When the (0 1 0) surface of WNiCa₂O₆ (P2₁/c) (outermost layer O, subsurface O, from the bulk band edges) is calculated with HSE06, the VBM depth below vacuum is 7.47 eV.
We ran HSE06 on the (1 1 0) surface of In₂Ag₂TeSe₃ (C2) (outermost layer Se, subsurface In, from the bulk band edges) and found that its VBM depth below vacuum is 5.93 eV.
We ran r2SCAN+U on the (1 1 0) surface of Mn₃Rb₂O₄ (C2/c) (outermost layer Rb, subsurface O, from the bulk band edges) and found that its VBM depth below vacuum is 1.90 eV.
When the (010) surface of RbPSe6 (Pca21) (ending in Se over Se and 2 Se, from the bulk band edges) is calculated with r2SCAN+rVV10, the VBM depth below vacuum is 5.80 eV.
When the (0 1 0) surface of PtBa₃S₂ (Immm) (outermost layer PtBa3S2, subsurface PtBa3S2, from the bulk band edges) is calculated with r2SCAN+rVV10, the VBM depth below vacuum is 4.44 eV.
When the (1 1 0) surface of AuNaO₂ (Cmcm) (outermost layer Na, subsurface 2 O, from the bulk band edges) is calculated with r2SCAN, the VBM depth below vacuum is 4.86 eV.
We ran r2SCAN+rVV10 on the (101̄4) surface of Ba₂NCl (R3̄m) (outermost layer Ba, subsurface NCl, from the bulk band edges) and found that its VBM depth below vacuum is 2.42 eV.
When the (0 0 1) surface of C₉H₁₀AgNO₃ (P2₁) (outermost layer 2 H, subsurface O, from the bulk band edges) is calculated with HSE06, the VBM depth below vacuum is 5.79 eV.
When the (1 1 0) surface of Ba₂VO₉P₂ (C2/c) (outermost layer O, subsurface O and BaO, from the bulk band edges) is calculated with HSE06, the VBM depth below vacuum is 6.17 eV.
When the (100) surface of BiCrO3 (Pnma) (ending in 2 O over Bi, from the bulk band edges) is calculated with r2SCAN+U, the VBM depth below vacuum is 5.24 eV.
We ran r2SCAN on the (101̄4) surface of PdMgO₃ (R3c) (outermost layer O, subsurface O and Pd, from the bulk band edges) and found that its VBM depth below vacuum is 8.17 eV.
We ran r2SCAN on the (1 1 2̄) surface of BaGeAs₂O₈ (C2/m) (outermost layer O, subsurface O, O, O and BaGeAs₂, from the bulk band edges) and found that its VBM depth below vacuum is 8.14 eV.